Computed values

## zinc-blende gallium arsenide (F-43m, #216), Sn_Ga-Be_Ga, charge 0, atom: Be with 4 As at 2.29 to 2.30 Å, part of the defect
r2SCAN ΔSCF results
remark: such values missed their lab check, which had only other elements; one k-point can split like atoms by about 0.3 eV; functionals differ on Be's initial-state shifts
initial-state part of the Be 1s shift (relative to Be on Ga's site at charge -1): 0.25 eV
final-state (screening) part of the Be 1s shift (relative to Be on Ga's site at charge -1): 0.01 eV

## beta-Ga2O3 (C2/m), Be on Ga's site next to F on O's site, charge 0, on the Ga site with 4 O at 1.84 to 1.87 Å and the O site with 3 Ga at 1.84 to 1.94 Å, atom: Be with 3 O at 1.57 to 1.61 Å, part of the defect
r2SCAN ΔSCF results
remark: such values missed their lab check, which had only other elements; functionals differ on Be's initial-state shifts
initial-state part of the Be 1s shift (relative to Be on Ga's site at charge -1): 0.47 eV
final-state (screening) part of the Be 1s shift (relative to Be on Ga's site at charge -1): 0.22 eV